At the GGA-PBEsol level, ordered In0.5Al0.25Ga0.25As in Pm ([100] axis strained uniaxially by +1.5%) shows a longest distance from Al to its first shell of neighbours of 2.478 Å and a mean transverse strain of -0.385 %.
At the PBE+U level, Li3Na11Ni2O9 in P1 shows a largest spin moment on one atom of 1.790 μB.